First-principles data

4H-SiC (P63mc), B on Si's site next to interstitial H, 4H polytype, charge -1, spin 1/2, on the hexagonal site of Si, about C3v symmetry, nucleus: C with 4 Si at 1.88 to 1.91 Å, 4.33 Å from the atom with the most spin, mean of 3 alike by HSE06 → isotropic ¹³C hyperfine coupling constant 28.2 MHz, anisotropic ¹³C HFC A_aniso (A∥ = A_iso + 2A_aniso) 1.40 MHz, atomic spin population (Voronoi partitioning) 0.017 electrons, spin-up minus spin-down s occupation in the atom's PAW sphere 0.004 electrons, p-orbital spin population in the atom's PAW sphere 0.008 electrons